Rb3NpF7 (Cm) was studied in r2SCAN+U, where its total magnetic moment per atom equals 0.27 μ_B/atom.

Within DFT (r2SCAN), tetragonal BaCo4B4 (#86) is found to have a total magnetic moment per atom of 0.23 μ_B/atom.

monoclinic AgRu(SO4)2 (#12) was studied in DFT (r2SCAN), where its total magnetic moment per atom equals 0.00 μ_B/atom.

rhombohedral KTiS2 (#160) was studied in DFT (r2SCAN), where its total magnetic moment per atom equals 0.25 μ_B/atom.

tetragonal V2Ni9Ga (#123) was studied in DFT (r2SCAN), where its total magnetic moment per atom equals 0.07 μ_B/atom.

Within r2SCAN+U, rhombohedral YFeO3 (#167) is found to have a total magnetic moment per atom of 0.00 μ_B/atom.

monoclinic BaZnNpO5 (#15) was studied in DFT (r2SCAN), where its total magnetic moment per atom equals 0.00 μ_B/atom.

triclinic Rb(O2)F2 (#2) was studied in r2SCAN+rVV10, where its total magnetic moment per atom equals 0.00 μ_B/atom.

Within DFT (r2SCAN), FeInUS3 (Cmcm) is found to have a total magnetic moment per atom of 0.17 μ_B/atom.

Tl2CeYS4 (P2/m) was studied in r2SCAN+rVV10, where its total magnetic moment per atom equals 0.12 μ_B/atom.

Within r2SCAN+U, monoclinic Fe3O4 (#10) is found to have a total magnetic moment per atom of 0.71 μ_B/atom. Experiment gives Fe3O4 (inverse spinel, Fd-3m) a saturation moment per atom of 0.586 μB (low temperature).

tetragonal Mg2Co5GeB2 (#127) was studied in DFT (r2SCAN), where its total magnetic moment per atom equals 0.00 μ_B/atom.